{"compound": "BiSbTe3", "space_group": "R3m, rhombohedral", "system": "two-dimensional (2D) nanosheet, layer count 2", "method": "HSE06@PBE", "remark": "doubtful", "electron affinity (EA) [eV]": 4.12}
{"compound": "ZrSiO4", "space_group": "I41/amd, tetragonal", "system": "(110) surface, thickness t = 7.1 Å", "method": "DFT (PBE)", "ionization potential (IP) [eV]": 7.75}
{"compound": "Sn3MoO8", "space_group": "Cmmm, orthorhombic", "system": "O-site P (site 1 of 3), 12.5% P-doped", "method": "vdW-DF2", "average DOS within approximately ±0.4 eV of the Fermi level [states/eV per atom]": 0.144}
{"compound": "AlGa3P3As", "space_group": "R3m, rhombohedral", "system": "(11-20) surface, thickness t = 3.9 Å", "method": "DFT (PBEsol)", "calculated min. direct gap [eV]": 1.976}
{"compound": "ZrS", "space_group": "P63/mmc, hexagonal", "system": "(10-10) surface, thickness t = 8.7 Å", "method": "r2SCAN+SOC", "remark": "doubtful: it includes the strain energy of another functional's geometry", "surface energy [J/m^2]": 1.28}
{"compound": "ZnCdSeTe", "space_group": "R3m, rhombohedral", "system": "Zn-site Ag, on 1 of 7 sublattice sites", "method": "DFT (PBE)", "remark": "doubtful: it includes the strain energy of another functional's geometry", "ΔE_sub [eV]": 1.44}
{"compound": "PtSn2SSe5", "space_group": "Cm, monoclinic", "method": "HSE06 hybrid DFT", "calculated Eg [eV]": 1.61}
{"compound": "NiPtGeSi", "space_group": "P4mm, tetragonal", "system": "(110) surface, thickness t = 7.1 Å", "method": "DFT-LDA", "remark": "doubtful: it includes the strain energy of another functional's geometry", "surface energy [J/m^2]": 1.07}